r2SCAN shifted to the HSE06 gap predicts that HfSnGe₂O₇ (C2, monoclinic) has a RI (λ = 589 nm, ⊥ ab plane) of 2.02, a refractive index along the b axis at 589 nm of 2.04 and a refractive index along the a axis at 589 nm of 2.07.

r2SCAN shifted to the HSE06 gap gives RbC₄N₅ (P2₁/c, monoclinic) a n(589 nm) at 17° from c of 1.42, a refractive index at 589 nm in a direction 30° from the a axis of 1.86 and a refractive index along the b axis at 589 nm of 1.87.

r2SCAN shifted to the HSE06 gap gives NbN (I41md) a real part of the refractive index at 589 nm with the electric field perpendicular to c of 5.98 and an index of refraction for c-polarized light (589 nm) of 5.66.

r2SCAN shifted to the HSE06 gap gives Na2LiGaAs2 (Cmce) a refractive index along the a axis at 589 nm of 3.70, a refractive index along the b axis at 589 nm of 3.33 and an index of refraction for c-polarized light (589 nm) of 3.50.

r2SCAN shifted to the HSE06 gap predicts that LuScN2 (R-3m) has a real part of the refractive index at 589 nm with the electric field perpendicular to c of 3.48 and an index of refraction for c-polarized light (589 nm) of 3.46.

r2SCAN shifted to the HSE06 gap predicts that NpNbO4 (C2/c) has a n(589 nm) at 17° from c of 2.36, a refractive index along the b axis at 589 nm of 2.75 and a refractive index at 589 nm in a direction 57° from the a axis of 3.10.

r2SCAN+rVV10 shifted to the HSE06 gap predicts that Cs₂B₂S₇ (C2/c, monoclinic) has a n(589 nm) at 9° from c of 1.96, a refractive index along the b axis at 589 nm of 1.98 and a refractive index n for 589 nm light polarised nearly normal to the b–c plane of 2.28.

r2SCAN shifted to the HSE06 gap gives Hg₃ZrS₂F₆ (P-3m1, trigonal) a real part of the refractive index at 589 nm with the electric field perpendicular to c of 2.01 and an index of refraction for c-polarized light (589 nm) of 1.86.

r2SCAN+rVV10 shifted to the HSE06 gap predicts that titanium(IV) fluoride (C2/c, monoclinic) has an index of refraction at 589 nm almost perpendicular to the ab-plane of 1.59, a refractive index along the b axis at 589 nm of 1.61 and a refractive index at 589 nm in a direction 3° from the a axis of 1.68.

r2SCAN+U shifted to the HSE06 gap gives InCr₂VO₆ (R3, rhombohedral) a real part of the refractive index at 589 nm with the electric field perpendicular to c of 2.25 and an index of refraction for c-polarized light (589 nm) of 2.21.

r2SCAN+U+rVV10 shifted to the HSE06 gap predicts that RbLiCoBr₄ (P2₁/m, monoclinic) has a refractive index along the b axis at 589 nm of 1.76, a n(589 nm) at 16° from c of 1.76 and a refractive index at 589 nm in a direction 31° from the a axis of 1.80.

r2SCAN+rVV10 shifted to the HSE06 gap gives RbPuTe₂ (P6₃/mmc, hexagonal) a real part of the refractive index at 589 nm with the electric field perpendicular to c of 2.96 and an index of refraction for c-polarized light (589 nm) of 2.38.